{"compound": "Sc4Cu2In5", "space_group": "P2/m", "method": "r2SCAN", "number of electrons in occupied 3d states per Sc atom": 1.9, "band center ε_3d − E_F of occupied Sc states [eV]": -1.75, "number of electrons in occupied 3d states per Cu atom": 9.6, "band center ε_3d − E_F of occupied Cu states [eV]": -3.61, "number of electrons in occupied 5s states per In atom": 1.2, "band center ε_5s − E_F of occupied In states [eV]": -5.71}
{"compound": "BPd2Pt", "space_group": "#59", "method": "r2SCAN", "absorption cross section per particle volume (C_abs/V) for a small sphere immersed in water, 400 to 700 nm [μm²/μm³]": 19, "absorption cross section per particle volume (C_abs/V) for a small sphere immersed in water, 700 to 1350 nm [μm²/μm³]": 4.3}
{"compound": "BiIrO8Y2", "space_group": "#65", "method": "r²SCAN shifted to the HSE06 gap", "theoretical energy difference ΔE (absorption onset minus band gap) [eV]": 0.04, "absorption threshold for vertical transitions at α = 10 μm⁻¹ [eV]": 2.41, "optical absorption coefficient for vertical transitions at a wavelength of 589 nm [per μm]": 0.00, "limiting efficiency of a 0.5-micrometre-thick solar cell based on the direct absorption spectrum [%]": 15.9}
{"compound": "AsNb2Ru2Sb", "space_group": "#6", "method": "r²SCAN + spin-orbit coupling", "spin splitting ΔE_VB [meV]": 0.00, "valence-band spin-splitting strength α_v [eV Å]": 0.06, "conduction band spin-splitting energy [meV]": 0.00}
{"compound": "Nb", "space_group": "P63/mmc", "method": "r2SCAN", "orbital-resolved DOS at E_F for Nb 4d (eV⁻¹ per Nb atom)": 0.55}
{"compound": "C8H6Br2Cl2CuN4", "space_group": "#14", "method": "r²SCAN+rVV10", "single-crystal elastic constant C46 [GPa]": -2.1}
{"compound": "BiIn2LiO6", "space_group": "#146", "method": "r2SCAN", "theoretical VBM–CBM gap [eV]": 1.5}
{"compound": "HHgPd3", "space_group": "#221", "method": "r2SCAN", "ε′(633 nm)": -4.9, "imaginary part of the relative permittivity at 633 nm": 20}